compound & symmetry & theory & calculated band gap [eV] \\
\hline
Ga3AlSb4 & P-43m & DD-RSH-CAM with spin-orbit coupling & 0.87 \\
PtAg4 & R-3m & r²SCAN & 0.00 \\